Calculated properties

formula	symmetry	system	theory	remark	result
Al2InCo3	P4/mmm	-	hybrid DFT (HSE06)	-	electronic DOS in a window of about ±0.2 eV centered on the Fermi energy 0.249 states/eV per atom; Voigt–Reuss–Hill shear modulus 115.3 GPa; Hill-averaged Young's modulus 285.3 GPa; C11 339.4 GPa; C12 90.00 GPa; C13 121.5 GPa
GaIn2As2Sb	P-3m1	[0001]–[1-100] shear strain: +3.38%	MN15-L	-	electronic DOS in a window of about ±0.2 eV centered on the Fermi energy 0.428 states/eV per atom
InLaAg2Si	I4mm	-	hybrid DFT (HSE06)	-	electronic DOS in a window of about ±0.2 eV centered on the Fermi energy 0.320 states/eV per atom
GaTa2B	R3m	cell parameters taken from Ta2GaC	DFT (r2SCAN)	-	electronic DOS in a window of about ±0.2 eV centered on the Fermi energy 0.277 states/eV per atom; average v_F 5.660 10⁵ m/s
Ga6AgLa	P4/mmm	-	r2SCAN+SOC	-	electronic DOS in a window of about ±0.2 eV centered on the Fermi energy 0.227 states/eV per atom
AgCd3Ta6	Amm2	-	r2SCAN+SOC	-	electronic DOS in a window of about ±0.2 eV centered on the Fermi energy 0.472 states/eV per atom
Ag2LaCaAs2	P-3m1	-	MGGAC	-	electronic DOS in a window of about ±0.2 eV centered on the Fermi energy 0.336 states/eV per atom
CrB-type VB	Cmcm	-	DFT (r2SCAN)	-	electronic DOS in a window of about ±0.2 eV centered on the Fermi energy 0.290 states/eV per atom; average v_F 4.148 10⁵ m/s; directionally averaged bare plasma frequency 4.181 eV; direction-averaged resistivity scaling figure of merit (ρ_0λ) 13.16 10⁻¹⁶ Ω m²
Mo2VTiO6	R3	-	WC	doubtful	electronic DOS in a window of about ±0.2 eV centered on the Fermi energy 0.411 states/eV per atom; spin polarization around the Fermi energy -77.99 %; max. atomic spin moment m_s 1.550 μB
TiCu3	Fm-3m	on the lattice of VCu3	DFT-LDA	-	electronic DOS in a window of about ±0.2 eV centered on the Fermi energy 0.702 states/eV per atom; average v_F 3.402 10⁵ m/s
Ni3Ti3GeSi2	P-62m	-	MS2	-	electronic DOS in a window of about ±0.2 eV centered on the Fermi energy 0.561 states/eV per atom
AuPt2Ti3	P4/mmm	-	OFR2	-	electronic DOS in a window of about ±0.2 eV centered on the Fermi energy 1.191 states/eV per atom
Zn2Ca3Eu	P4mm	-	LDA (VWN)	-	electronic DOS in a window of about ±0.2 eV centered on the Fermi energy 1.049 states/eV per atom; spin polarization around the Fermi energy 29.97 %; max. atomic spin moment m_s 6.794 μB
MoNbTa4C3	P3m1	-	r2SCAN+SOC	doubtful: the k-mesh, or the interpolation on it, may be too coarse	electronic DOS in a window of about ±0.2 eV centered on the Fermi energy 0.302 states/eV per atom
PdPtTiY	F-43m	cell parameters taken from YScPtPd	hybrid DFT (HSE06)	-	electronic DOS in a window of about ±0.2 eV centered on the Fermi energy 0.771 states/eV per atom; average v_F 4.103 10⁵ m/s
In3AlN3As	Pm	-	DFT (r2SCAN)	-	electronic DOS in a window of about ±0.2 eV centered on the Fermi energy 0.157 states/eV per atom
AuInTe4	C2/m	+3% biaxial strain in the (001) plane	DFT (r2SCAN)	doubtful: the cell's symmetry or starting geometry may have kept it from a lower structure	electronic DOS in a window of about ±0.2 eV centered on the Fermi energy 0.569 states/eV per atom; E(ε) − E(0) 50.68 meV per atom; mean in-plane stress σ_∥ (positive = tensile) 3.046 GPa
L12 Pd3Ti	Pm-3m	-	DFT-LDA	-	electronic DOS in a window of about ±0.2 eV centered on the Fermi energy 0.539 states/eV per atom; average v_F 2.154 10⁵ m/s
AuTiZr2	P4/mmm	-	DFT-LDA	-	electronic DOS in a window of about ±0.2 eV centered on the Fermi energy 0.818 states/eV per atom; average v_F 2.692 10⁵ m/s
rutile-type ruthenium dioxide	-	uniaxial [100] strain of +1.5%	AM05	-	electronic DOS in a window of about ±0.2 eV centered on the Fermi energy 0.589 states/eV per atom; E(ε) − E(0) 0.576 meV per atom; uniaxial stress σ (positive in tension) 1.283 GPa
In4Au3	R-3m	-	DFT (PBEsol)	-	electronic DOS in a window of about ±0.2 eV centered on the Fermi energy 0.331 states/eV per atom
Al5N2PAs2	R3m	-	hybrid DFT (HSE06)	-	electronic DOS in a window of about ±0.2 eV centered on the Fermi energy 0.025 states/eV per atom
NaTlTe2	P-6m2	-	SCAN	-	electronic DOS in a window of about ±0.2 eV centered on the Fermi energy 0.053 states/eV per atom
W3Ta	P2/m	-	DFT (PBEsol)	-	electronic DOS in a window of about ±0.2 eV centered on the Fermi energy 0.342 states/eV per atom; average v_F 7.877 10⁵ m/s; Voigt–Reuss–Hill shear modulus 133.5 GPa; Hill-averaged Young's modulus 348.0 GPa; directionally averaged bare plasma frequency 6.701 eV; direction-averaged resistivity scaling figure of merit (ρ_0λ) 10.22 10⁻¹⁶ Ω m²
GaHfSi	Imma	-	hybrid DFT (HSE06)	-	electronic DOS in a window of about ±0.2 eV centered on the Fermi energy 0.501 states/eV per atom
Al4BSb5	R3m	-	TASK	-	electronic DOS in a window of about ±0.2 eV centered on the Fermi energy 0.023 states/eV per atom
B2 AlPd	Pm-3m	[110]–[001] shear strain: +2.25%	TM	-	electronic DOS in a window of about ±0.2 eV centered on the Fermi energy 0.319 states/eV per atom; average v_F 10.23 10⁵ m/s; E(ε) − E(0) 2.188 meV per atom; σ_shear 2.275 GPa
AlFeCo2	P4/mmm	-	hybrid DFT (HSE06)	-	electronic DOS in a window of about ±0.2 eV centered on the Fermi energy 0.221 states/eV per atom; spin polarization around the Fermi energy -0.61 %; Voigt–Reuss–Hill shear modulus 115.2 GPa; Hill-averaged Young's modulus 273.4 GPa; C11 315.2 GPa; C12 26.93 GPa
In3Fe2	P-3m1	-	MS-PBEl	-	electronic DOS in a window of about ±0.2 eV centered on the Fermi energy 0.452 states/eV per atom; spin polarization around the Fermi energy -47.07 %; max. atomic spin moment m_s 2.484 μB
NiV5	P2/m	ε_biax = +0.5% in the (001) plane	optB86b-vdW	-	electronic DOS in a window of about ±0.2 eV centered on the Fermi energy 1.261 states/eV per atom
Sc2PSe	P4/mmm	-	HSEsol	-	electronic DOS in a window of about ±0.2 eV centered on the Fermi energy 0.292 states/eV per atom; average v_F 8.018 10⁵ m/s
Mo2Al3	P4/m	-	DFT (r2SCAN)	-	electronic DOS in a window of about ±0.2 eV centered on the Fermi energy 0.585 states/eV per atom